initially bare GaAs(110), after adsorbing 3.0 Cl per nm², removal of one surface atom as AsCl3(g), 1.35 nm² cell; RPBE//r2SCAN+rVV10 (remark: not checked against measurements; a rebuilt layer, which a real surface needn't reach; an upper bound); removal energy (at the easiest site found, with any ligands taken from the surface) 3.31 eV
rearranged bare monoclinic HfO$_{2}$(001) after adsorption of 5.7 HF/nm², removal of one surface atom as H2O(g), 1.05 nm² supercell; RPBE//r2SCAN+rVV10 (remark: not checked against measurements; a rebuilt layer, which a real surface needn't reach; an upper bound); removal energy (at the easiest site found, with any ligands taken from the surface) 0.84 eV
AlN(10-10), with one F on each top Al and one H on each top N, after replacing 4.3 N per nm² by 3 F each, removal of one surface atom as AlF3(g), 0.93 nm² supercell; HSE06//r2SCAN+rVV10 (remark: not checked against measurements; a rebuilt layer, which a real surface needn't reach; an upper bound); removal energy (at the easiest site found, with any ligands taken from the surface) 2.52 eV
InP(110) + 8.2 Cl/nm² (adsorbed on the bare surface), removal of one surface atom as PCl3(g), 1.47 nm² supercell; RPBE//r2SCAN+rVV10 (remark: not checked against measurements; a rebuilt layer, which a real surface needn't reach; an upper bound); removal energy (at the easiest site found, with any ligands taken from the surface) 0.55 eV
Si(111) terminated with 1 ML H (one per top Si atom) and loaded with 2.6 HF/nm², removal of one surface atom as SiF2(g), 1.15 nm² supercell; RPBE//r2SCAN+rVV10 (remark: not checked against measurements; a rebuilt layer, which a real surface needn't reach; an upper bound); removal energy (at the easiest site found, with any ligands taken from the surface) 1.52 eV
OH-terminated a-InGaZnO$_{4}$ with 5.2 HF/nm² adsorbed (rearranged structure), removal of one surface atom as H2O(g), 1.16 nm² supercell; rev-vdW-DF2//r2SCAN+rVV10 (remark: not checked against measurements; a rebuilt layer, which a real surface needn't reach; an upper bound; one patch of a glass that a learned potential made); removal energy (at the easiest site found, with any ligands taken from the surface) 0.96 eV
F-adsorbed Cu(110) (θ = 8.4 F/nm², initially adsorbate-free surface), removal of one surface atom as CuF(g), 0.72 nm² supercell; rev-vdW-DF2//r2SCAN+rVV10 (remark: not checked against measurements; an upper bound); removal energy (at the easiest site found, with any ligands taken from the surface) 3.30 eV
RuAl(110) + 16.0 F/nm² (adsorbed on the bare surface), removal of one surface atom as Ru(g), 1.00 nm² supercell; RPBE//r2SCAN+rVV10 (remark: not checked against measurements; a rebuilt layer, which a real surface needn't reach; an upper bound; r2SCAN+rVV10's magnetism here may be an artefact); removal energy (at the easiest site found, with any ligands taken from the surface) 5.87 eV